Within r2SCAN, ThCo2As2 (P4/nmm) (remark: the magnetic order is undecided) is found to have a net magnetic moment μ of 0.0 μ_B/atom.
potassium tetrafluorocuprate(II) (No. 64) was studied in r2SCAN, where its calculated energy band gap equals 1.4 eV.
Within r2SCAN, Ni3VS4 (No. 12) is found to have a net magnetic moment μ of 0.1 μ_B/atom.
Ca3Fe5O11 (No. 6) was studied in r²SCAN+U, where its calculated min. direct gap equals 0.49 eV.
Within r²SCAN+rVV10, NdMg4Te5 (No. 187) is found to have a formation energy from the elements of -1.1 eV per atom.
Within r²SCAN+U, MnAlSiO5 (No. 58) is found to have a shear elastic modulus of 75 GPa and a Young's modulus of 191 GPa.
Within r²SCAN+U, KLi3U4O12 (No. 204) is found to have a V/N of 13 A^3/atom.
Within r2SCAN, TiTaFeB2 (Cmmm) is found to have a site magnetic moment (max.) of 1.58 μ_B, a Js of 0.00 T, an absolute spin polarisation at the Fermi level of 0.0 % and an energy of the lowest non-ferromagnetic order relative to the ferromagnetic state of -45.2 meV per magnetic atom.